When Ba3Pt4Zn2In2 [P-3m1] is calculated with r2SCAN, the intensity reflection coefficient at 450 nm is 46 %, the intensity reflection coefficient at 550 nm is 56 %, the intensity reflection coefficient at 633 nm is 57 % and the intensity reflection coefficient at 650 nm is 57 %.